Simulation summary

Compound & Symmetry & System & Method & Remark & Result & lab value \\
\hline
intermetallic NbTi2Ru3 & P4/mmm & - & HSE06 & - & DOS near EF (about ±0.2 eV) 0.268 states/eV per atom; G_Hill 116.7 GPa; VRH-averaged elastic modulus E 302.9 GPa; single-crystal elastic constant C11 440.6 GPa; single-crystal elastic constant C12 136.6 GPa; single-crystal elastic constant C13 167.5 GPa & - \\
LaEuPo2 & P4/mmm & - & PBEsol+SOC & - & DOS near EF (about ±0.2 eV) 0.677 states/eV per atom; maximum local spin moment 6.586 μB; magnitude of the largest atomic orbital magnetic moment 0.141 μB & - \\
intermetallic V5Pt & Cmmm & - & HSE06 & - & DOS near EF (about ±0.2 eV) 0.598 states/eV per atom & - \\
Zr4GeSi & I422 & -4.5% biaxial strain parallel to (100), zero out-of-plane strain & r2SCAN+rVV10 & - & DOS near EF (about ±0.2 eV) 0.405 states/eV per atom; E(ε) − E(0) 88.46 meV/atom; avg. in-plane stress (+ = tension) -17.77 GPa & - \\
SrAg4P2 (strontium silver phosphide) & R-3m & - & SCAN & - & DOS near EF (about ±0.2 eV) 0.079 states/eV per atom & - \\
VGe2 & I4/mmm & +3.6% shear strain between [001] and [110] & r2SCAN & - & DOS near EF (about ±0.2 eV) 0.411 states/eV per atom; average electron speed at the Fermi level 5.122 10⁵ m/s; E(ε) − E(0) 9.067 meV/atom; shear stress τ 5.533 GPa & - \\
Co2PtPdSi2 (cobalt platinum palladium silicide) & P4mm & - & SCAN & - & DOS near EF (about ±0.2 eV) 0.682 states/eV per atom & - \\
HgInPTe & R3m & - & PBEsol & - & DOS near EF (about ±0.2 eV) 0.039 states/eV per atom; G_Hill 18.88 GPa; VRH-averaged elastic modulus E 50.48 GPa; single-crystal elastic constant C11 78.17 GPa; single-crystal elastic constant C12 35.15 GPa; single-crystal elastic constant C13 35.54 GPa & - \\
LaRh2In2B (lanthanum rhodium indium boride) & P4/mmm & - & r2SCAN & - & DOS near EF (about ±0.2 eV) 0.836 states/eV per atom & - \\
CrNi3S4 (chromium nickel sulfide) & P-43m & - & r2SCAN+rVV10 & - & DOS near EF (about ±0.2 eV) 1.087 states/eV per atom & - \\
tetragonal perovskite monostrontium ruthenate & I4/mcm & under biaxial strain of -0.5% in the (110) plane & WC & - & DOS near EF (about ±0.2 eV) 0.538 states/eV per atom; spin polarization near the Fermi level -14.23 %; maximum local spin moment 1.003 μB & unstrained SrRuO3 (perovskite, Pnma): ordered moment = 1.4 μB (for Ru, neutron diffraction) \\
Sr3ZnAl3Si2 (strontium zinc aluminum silicide) & P-62m & - & rev-vdW-DF2 & doubtful & DOS near EF (about ±0.2 eV) 0.415 states/eV per atom & - \\
intermetallic TiNbCr4 & F-43m & - & TPSS & - & DOS near EF (about ±0.2 eV) 0.669 states/eV per atom & - \\
intermetallic V2ZnCu & P4mm & lattice fixed to that of V2AuCu & rev-vdW-DF2 & - & DOS near EF (about ±0.2 eV) 1.036 states/eV per atom; average electron speed at the Fermi level 3.175 10⁵ m/s & - \\
intermetallic YRuZn2 & I4/mmm & - & OFR2 & - & DOS near EF (about ±0.2 eV) 0.372 states/eV per atom; average electron speed at the Fermi level 6.089 10⁵ m/s & - \\
γ′-Pt3Al & - & -1.5% uniaxial deformation along [111] & PBEsol & - & DOS near EF (about ±0.2 eV) 0.647 states/eV per atom; average electron speed at the Fermi level 3.886 10⁵ m/s; E(ε) − E(0) 3.496 meV/atom; σ (uniaxial, tension positive) -5.183 GPa & - \\